{"formula": "magnetite (Fe3O4)", "case": "-1.5% [001] uniaxial strain", "lab value": "unstrained Fe3O4 (Fd-3m): ordered moment = 4 μB (powder, for Fe, 298 K, A (tetrahedral) site, room temperature uncertain)", "xc": "HSE06 hybrid DFT", "density of states within about 0.4 eV of the Fermi level [states/eV per atom]": 0.141, "spin polarisation near the Fermi level [%]": -100, "largest spin moment on one atom [μB]": 4.012, "energy relative to the unstrained cell [meV/atom]": -2.016, "uniaxial stress, positive in tension [GPa]": -2.295}
{"formula": "Y6BiO12", "sg": "R-3", "case": "-4.5% biaxial strain in the (11-20) plane, other dimensions held", "xc": "vdW-DF2", "density of states within about 0.4 eV of the Fermi level [states/eV per atom]": 0.488}
{"formula": "AlCa2CoO5", "sg": "P1", "xc": "DFT (PBEsol)", "remark": "not the ground state", "density of states within about 0.4 eV of the Fermi level [states/eV per atom]": 0.370, "spin polarisation near the Fermi level [%]": -65.69, "largest spin moment on one atom [μB]": 2.631, "energy of mixing from Ca2Al2O5 and Ca2Co2O5 in the Ima2 structure [meV/atom]": 37.85}
{"formula": "InOSc2Zr", "sg": "P4/mmm", "xc": "HSE06 hybrid DFT", "density of states within about 0.4 eV of the Fermi level [states/eV per atom]": 0.556}
{"formula": "Au4La5YZn2", "sg": "I4mm", "xc": "OFR2", "density of states within about 0.4 eV of the Fermi level [states/eV per atom]": 0.878}
{"formula": "ZrTaSi", "sg": "P4/nmm", "xc": "r²SCAN-L", "density of states within about 0.4 eV of the Fermi level [states/eV per atom]": 0.421}
{"formula": "Cl6Cs2CuPd", "sg": "I4/mmm", "xc": "DFT (PBEsol)", "density of states within about 0.4 eV of the Fermi level [states/eV per atom]": 0.218}
{"formula": "TaMoC2", "sg": "P-6", "xc": "WC", "density of states within about 0.4 eV of the Fermi level [states/eV per atom]": 0.417}